Simulation summary

r²SCAN predicts that an extra Co atom in densified amorphous SiO2 (total cell charge +2, mean over cells of the lowest-energy site) (remark: this method missed its lab check; the glass is a bond-switching model) has a nearest-neighbor distance of Co of 2.01 angstrom.
r²SCAN predicts that Co on Ga's site at the threading screw (c-type) dislocation in GaN (P63mc) (Burgers vector [0001], line along [0001], lowest core structure found, one defect per 10.4 Å of line) has a shortest interatomic distance to Co at the core in charge state 0 of 1.88 angstrom, a Loewdin partial charge of the cobalt atom at the dislocation core, for overall defect charge 0 of 0.98 e, a Hirshfeld-projected atomic moment of cobalt at the dislocation core for defect charge 0 of 1.79 μB, a core-centre distance of the minimum-energy site, charge 0 of 1.7 angstrom and an excess Voronoi volume of its most stable site in the clean dislocation core, for charge state 0 of 7.6 %.